DFT results

When CoFeMnNi5 (P4/mmm) (using the MnFePtNi5 cell parameters) is calculated with WC, the largest local spin magnetic moment μ_spin is 3.021 μB.
When O9Sr3Ti2Zr (P4/mmm) (biaxially strained by +2% in the (110) plane) is calculated with r2SCAN, the electron effective mass is 0.70 m0.
We ran PBE on a 2D slab of ReTe2 and found that its density of states N(E) averaged over approximately EF ± 0.2 eV is 0.671 states/eV per atom.
We ran PET-OMat-S (machine-learned potential) on Al2As3Ga (P-3m1) (remark: without LO-TO splitting) and found that its highest optical phonon frequency at Γ is 239 1/cm.
We ran SevenNet-l3i5 (machine-learned potential) on ordered Ta0.75Nb0.25C (Fmmm) and found that its mean atomic volume is 11 Å3/atom.
When ordered In0.75Ga0.25Te0.375Se0.625 (Pm) (biaxially strained by +1% in the (001) plane) is calculated with PBE+D3(BJ), the strain energy is 1.103 meV per atom and the average in-plane normal stress (+ tensile, − compressive) is 0.620 GPa.
We ran PBEsol on WMoN2 (Pmm2) (+0.75% uniaxial strain along [010]) (remark: without LO-TO splitting) and found that its highest optical phonon frequency at Γ is 584 1/cm.
We ran PBE on MoN2V (P3m1) (using the NbMoN2 cell parameters) and found that its mean distance to the closest neighbouring atom is 2.178 Å and its avg. NN distance at the V site (6 neighbors) is 2.180 Å.
When ordered Ga0.25Al0.75As (Amm2) (biaxially strained by +2.4% in the (100) plane) is calculated with PET-MAD-S 1.6 (machine-learned potential), the mean atomic volume is 24 Å3/atom.
When KYHf2O6 (I-42m) is calculated with PBEsol, the ΔHf is -3.3 eV per atom.
We ran PBEsol on PbCdTe2 (P3m1) (remark: without LO-TO splitting) and found that its highest optical phonon frequency at Γ is 143 1/cm.
We ran PBE on fluorite-type Ga2Pt (Fm-3m) and found that its length of lattice vector a is 6.009 Å, its density is 10.24 g/cc, its mean distance to the closest neighbouring atom is 2.602 Å, its shortest Pt–neighbor distance in the first coordination shell is 2.602 Å and its first-shell Pt bond distance (max.) is 2.602 Å. As measured, it has a = 5.923 Å (cubic).
We ran PET-OMat-S (machine-learned potential) on InGa2AlAs4 (Cm) and found that its ΔHf is -0.3 eV per atom.
We ran PBEsol on FeH2Sn (Cmmm) and found that its ΔHf is 0.5 eV per atom.
When SnGeBi2Te5 (R3m) (-1.5% biaxial strain in the (0001) plane) is calculated with rev-vdW-DF2, the lattice strain Δd/d0 of the (0001) planes is 1.377 %.
When Fe6PtAu (P4/mmm) is calculated with r2SCAN, the density of states N(E) averaged over approximately EF ± 0.2 eV is 0.954 states/eV per atom, the near-EF spin polarization is -72.76 % and the largest local spin magnetic moment μ_spin is 2.979 μB.
We ran LDA on N3NbTaV (P-6m2) (P-6m2 ordering, 14% unlike pairs) and found that its ΔHf is -1.5 eV per atom.
When Hg6PAs (P-6m2) (at 0.5 GPa) is calculated with PBE+D3(BJ), the mean atomic volume is 22 Å3/atom.
We ran PET-OMat-S (machine-learned potential) on MoSb2 (Pnnm) and found that its mean atomic volume is 25 Å3/atom.
When a sheet of Ge2CO2 (+1.5% biaxial strain in its plane) is calculated with PBEsol, the strain energy is 4.367 meV per atom and the average in-plane stress σ2D (+ tensile, − compressive) is 2.574 N/m.
We ran r2SCAN on NaSn2As2 (R-3m) (+1.5% biaxial strain in the (0001) plane) and found that its density of states N(E) averaged over approximately EF ± 0.2 eV is 0.323 states/eV per atom, its strain energy is 4.118 meV per atom and its average in-plane normal stress (+ tensile, − compressive) is 1.628 GPa.
We ran rSCAN on HgTe (F-43m) and found that its ΔHf is -0.2 eV per atom. Experimentally, HgTe (F-43m) has a formation enthalpy of -33.9 kJ/mol (298 K).
We ran revPBE on a 2D slab of ClCrO (+1.6% in-plane biaxial strain) and found that its calculated band gap is 1.0 eV.
When ordered Hf0.25Zr0.75O2 (I-42m) (ε_biax = +1.5% in the (110) plane, all other strains zero) is calculated with PBEsol, the electron effective mass is 0.81 m0.